At the scalar-relativistic r2SCAN level, an isolated neutral As–Rb atom pair (for the lowest-energy unrestricted determinant found) shows a number of unpaired electrons (nα − nβ) at r = 1.3 Å of 0.00, a number of unpaired electrons (nα − nβ) at r = 1.4 Å of 0.00, a number of unpaired electrons (nα − nβ) at r = 1.5 Å of 0.00, a number of unpaired electrons (nα − nβ) at r = 1.6 Å of 0.00, a number of unpaired electrons (nα − nβ) at r = 1.8 Å of 0.00 and a number of unpaired electrons (nα − nβ) at r = 2 Å of 0.00.
At the scalar-relativistic ωB97M-V level, an isolated neutral Al–Ag atom pair (for the lowest-energy unrestricted determinant found) (remark: unlike r2SCAN's) shows a number of unpaired electrons (nα − nβ) at r = 1.4 Å of 0.00.
At the scalar-relativistic r2SCAN level, an isolated neutral Zn–Br atom pair (for the lowest-energy unrestricted determinant found) shows a number of unpaired electrons (nα − nβ) at r = 0.6 Å of 1, a number of unpaired electrons (nα − nβ) at r = 0.7 Å of 1, a number of unpaired electrons (nα − nβ) at r = 0.8 Å of 1, a number of unpaired electrons (nα − nβ) at r = 0.9 Å of 1, a number of unpaired electrons (nα − nβ) at r = 1 Å of 1 and a number of unpaired electrons (nα − nβ) at r = 1.1 Å of 1.
According to scalar-relativistic ωB97M-V, an isolated neutral Sr–Mo atom pair (for the lowest-energy unrestricted determinant found) (remark: unlike r2SCAN's) has a number of unpaired electrons (nα − nβ) at r = 0.3 Å of 2, a number of unpaired electrons (nα − nβ) at r = 1 Å of 0.00, a number of unpaired electrons (nα − nβ) at r = 1.4 Å of 2, a number of unpaired electrons (nα − nβ) at r = 1.5 Å of 2, a number of unpaired electrons (nα − nβ) at r = 1.6 Å of 2 and a number of unpaired electrons (nα − nβ) at r = 1.8 Å of 2.